Simulation summary

1. ordered Ba0.5Sr0.5S in R3m, rhombohedral: r2SCAN+rVV10 Ba 5p orbital occupancy per atom 6.0, VBM-referenced center of mass of the occupied Ba 5p partial DOS -11.97 eV, S 3p orbital occupancy per atom 5.5, VBM-referenced center of mass of the occupied S 3p partial DOS -1.06 eV
2. Ti3Ni4Zn in R-3m: DFT (r2SCAN) Ti 3d partial density of states at the Fermi level per eV per Ti atom 1.09, Ni 3d partial density of states at the Fermi level per eV per Ni atom 0.54, Zn 3d partial density of states at the Fermi level per eV per Zn atom 0.011
3. Cs2RaI4 in C2/m, monoclinic: hybrid DFT (HSE06) calculated smallest direct gap 4.52 eV, calculated SOC-corrected band gap 4.13 eV, calculated Eg^dir (with SOC) 4.28 eV
4. NH4Sn(C2O4)F in P21/c, monoclinic: r2SCAN+rVV10 N 2p orbital occupancy per atom 4.2, VBM-referenced center of mass of the occupied N 2p partial DOS -7.70 eV, H 1s orbital occupancy per atom 0.5, VBM-referenced center of mass of the occupied H 1s partial DOS -7.91 eV, Sn 5s orbital occupancy per atom 1.7, VBM-referenced center of mass of the occupied Sn 5s partial DOS -3.46 eV
5. Eu2Mo2O7 in R-3m, rhombohedral: r2SCAN+U (remark: metallic, and in good metals electrons carry most of the heat) B/G ratio 2.05, longitudinal wave velocity 6.47 km/s, transverse elastic wave velocity vt 3.52 km/s, vm 3.92 km/s, Debye temp. 498 K, theoretical minimum κL 1.4 W/(m K)
6. NaPrFeH6 in P3m1, trigonal: hybrid DFT (HSE06) (remark: 4f levels left out) calculated smallest direct gap 2.97 eV
7. K2Tl2SnCl6 in C2/m, monoclinic: r2SCAN+rVV10 E_hull 50 meV per atom, E_coh per atom 3.19 eV/atom, mass density 3.79 g/cm³, formation enthalpy with spin-orbit coupling -1.532 eV/atom
8. CaInF3 in R3m, rhombohedral: r2SCAN shifted to the HSE06 gap long-wavelength refractive index 1.77, high-frequency dielectric constant 3.13, refractive index at a wavelength of 589 nm 1.83, zero-frequency electronic birefringence Δn(0) 0.005, 589 nm birefringence 0.011, νd 17
9. fcc praseodymium: DFT (r2SCAN) plasma energy ħω_p 5.02 eV, root-mean-square Fermi velocity 5.14 ×10⁵ m/s, ρ0 × λ 10.2 ×10⁻¹⁶ Ω m²
10. Au3In2Si in Cmcm, orthorhombic: DFT (r2SCAN) hyperbolic window width 0.00 eV, average interband ε₂ between 800 and 2500 nm 57
11. HfTi5Ga6 in Immm, orthorhombic: DFT (r2SCAN) resistivity × MFP, worst axis 12.8 ×10⁻¹⁶ Ω m²
12. CaPt3B in P-6m2, hexagonal: DFT (r2SCAN) modulus of rigidity (G) 65.6 GPa, E-modulus 175 GPa, transverse contraction ratio 0.34, mass density 13.7 g/cm³, hydrostatic bulk modulus 177 GPa, universal anisotropy index (5G_V/GR + KV/KR − 6) 3.0
13. CaCuVTe3 in P21/m, monoclinic: hybrid DFT (HSE06) calculated Eg 0.34 eV
14. Ti2CrIr in P4/mmm, tetragonal: DFT (r2SCAN) plasma energy ħω_p 4.24 eV, root-mean-square Fermi velocity 4.54 ×10⁵ m/s, ρ0 × λ 13.4 ×10⁻¹⁶ Ω m², lowest Drude plasma frequency 4.20 eV, largest intraband plasma frequency 4.32 eV, electrical resistivity times electron mean free path (ρ·λ) for transport along the best axis 11.9 ×10⁻¹⁶ Ω m²
15. Mg4RhBi in C2/c: DFT (r2SCAN) Rh 4d partial density of states at the Fermi level per eV per Rh atom 0.35, Bi 6s partial density of states at the Fermi level per eV per Bi atom 0.017, Bi 6p partial density of states at the Fermi level per eV per Bi atom 0.30
16. Ni2Rh5Ir2 in P-1: DFT (r2SCAN) local magnetic moment on Ni 0.68 Bohr magnetons, local magnetic moment on Ir 0.12 Bohr magnetons